DFT results

H2O* → OH* + H* on Mo(110), 1.1 C6H5CH3 per nm² precoverage, cell cross-section 1.75 nm^2; harmonic transition-state theory on optB88-vdW//rev-vdW-DF2 (remark: the same calculation in rev-vdW-DF2 missed its lab check on clean surfaces' barriers); 200 °C forward rate constant, log10(k/s⁻¹) 9.5; 300 °C forward rate constant, log10(k/s⁻¹) 10.0; 400 °C forward rate constant, log10(k/s⁻¹) 10.3; log10 kb (s⁻¹ per site, unit coverages) at 300 °C -2.4
the reaction Ni(cyclo[CCHCHCHCH])(NO)* → Ni(NO)* + cyclo[CCHCHCHCH]* on Ni(111); harmonic transition-state theory on optB88-vdW//rev-vdW-DF2 (remark: the same calculation in rev-vdW-DF2 missed its lab check on barriers; a ligand is bound by another atom than usual; an adsorbate's ring lies on the surface, and has nearly left its metal; close to its periodic image, so may depend on the cell's size); 200 °C forward rate constant, log10(k/s⁻¹) 0.2; 300 °C forward rate constant, log10(k/s⁻¹) 2.4; 400 °C forward rate constant, log10(k/s⁻¹) 4.0
reaction Ti(N(CH3)2)4* → Ti(N(CH3)2)3* + N(CH3)2* on Si-terminated C54-TiSi2(111) precovered with 3.9 N(CH3)2 per nm², cell cross-section 1.82 nm^2; harmonic transition-state theory on r2SCAN+rVV10//rev-vdW-DF2 (remark: the same calculation in rev-vdW-DF2 missed its lab check on clean surfaces' barriers; the search may have missed a lower arrangement of the layer; may be too fast, as any rise to the separated fragments isn't counted); 200 °C forward rate constant, log10(k/s⁻¹) -14.5; 300 °C forward rate constant, log10(k/s⁻¹) -10.1; 400 °C forward rate constant, log10(k/s⁻¹) -7.0; log10(reaction probability per collision from the gas) at 300 °C, site blocking by the layer ignored -23.4
reaction AlH3(N(CH3)3)* → AlH3* + N(CH3)3* on Al/Ni-terminated NiAl(110) precovered with 0.6 iPr-amd per nm², 1.64 nm² cell, iPr-amd: N,N'-diisopropylacetamidinate; harmonic transition-state theory on optB88-vdW//rev-vdW-DF2 (remark: the same calculation in rev-vdW-DF2 missed its lab check on clean surfaces' barriers; only an estimate, as no saddle converged; may be too fast, as any rise to the separated fragments isn't counted); 200 °C forward rate constant, log10(k/s⁻¹) 6.8; 300 °C forward rate constant, log10(k/s⁻¹) 7.9; 400 °C forward rate constant, log10(k/s⁻¹) 8.6; log10(reaction probability per collision from the gas) at 300 °C, site blocking by the layer ignored 0.0